First-principles data

crystal, symmetry, system, functional, average surface energy [J/m^2], mean direction-averaged surface stress (tensile positive) [N/m]
Sc-V-Pt-Sn compound ScVPt2Sn2, "Pmn2_1, orthorhombic", "(011) face, Sn-terminated, with ScPtSn beneath and, on the other side, Sc-terminated, with Pt beneath", r²SCAN, 1.56, -0.1